Calculated properties

In4Pt3 (R-3m) (on the lattice of Rh3In4) was studied in OFR2, where its D(E) averaged from about 0.2 eV below to about 0.2 eV above E_F equals 0.347 states/eV per atom.